Within rVV10, Al2Ge2O5 (space group P-3m1, no. 164) is found to have a formation enthalpy of -1.92 eV per atom.
Ca2SbTaO6 (space group I4/m, no. 87) was studied in PBE, where its formation enthalpy equals -2.43 eV per atom.